DFT results

Mn5Co8Ir2Si5 [I4/m, No. 87] was studied in r2SCAN meta-GGA, where its magnetization M equals 1.25 μB/atom. MgB [R-3m, No. 166] was studied in r2SCAN meta-GGA, where its magnetization M equals 0.00 μB/atom. Within r2SCAN+rVV10, CaScSb [P4/nmm, No. 129] (remark: the magnetic order is undecided) is found to have a magnetization M of 0.00 μB/atom. pyrochlore La2Hf2O7 was studied in HSE06 hybrid DFT, where its magnetization M equals 0.00 μB/atom. TaSbO4 [C2/c] was studied in r2SCAN meta-GGA, where its magnetization M equals 0.00 μB/atom. Within r2SCAN meta-GGA, GdPaSn2V8O28 [P-1, No. 2] (remark: the magnetic order is undecided) is found to have a magnetization M of 0.17 μB/atom. Within r2SCAN meta-GGA, AgGa11O12F12 [C2, No. 5] is found to have a magnetization M of 0.00 μB/atom. Pd2InAl [P63/mmc] was studied in r2SCAN meta-GGA, where its magnetization M equals 0.00 μB/atom. La47RuAl16 [I4/mmm, No. 139] was studied in GGA-PBEsol, where its magnetization M equals 0.00 μB/atom. Ba2HfSnO6 [Fm-3m, No. 225] was studied in HSE06 hybrid DFT, where its magnetization M equals 0.00 μB/atom. Within r2SCAN meta-GGA, Cs2Sc6Se9 [P-31m] is found to have a magnetization M of 0.00 μB/atom. Within r2SCAN+rVV10, perovskite LaInO3 is found to have a magnetization M of 0.00 μB/atom. Rb2In4Se7 [P31c] was studied in r2SCAN+rVV10, where its magnetization M equals 0.00 μB/atom. Within r2SCAN meta-GGA, HoTaO4 [P2/c] (remark: 4f moments left out) is found to have a magnetization M of 0.00 μB/atom. KNa3Al4Te6 [C2/m, No. 12] was studied in r2SCAN meta-GGA, where its magnetization M equals 0.00 μB/atom. Within r2SCAN meta-GGA, rosiaite-type CoGeTeO6 is found to have a magnetization M of 0.00 μB/atom.